Task: estimate the rVV10 result for the (101) facet of L10 NbIr (6.9 Å film) (remark: doubtful: it includes the strain energy of another functional's geometry).
Answer: surface energy γ 2.59 J/m²

Task: estimate the HSE result for the (010) facet of V3W2Mo3 [Immm, orthorhombic] (10.9 Å film).
Answer: work function 4.82 eV